## orthorhombic Sb2S3(100)/orthorhombic antiperovskite Ca3AsN(100) stack
r²SCAN+rVV10 results
work of separation: 1.01 J m⁻²
minimum interfacial distance: 1.95 Å
dipole-induced potential shift at the interface: 2.45 eV

## cubic ZnSe(110)/tetragonal AlInP2(112) [zincblende (110)] stack, fit 2
r²SCAN+rVV10 results
work of separation: 1.53 J m⁻²
minimum distance across the interface: 2.32 Å
dipole-induced energy shift at the interface: 0.05 eV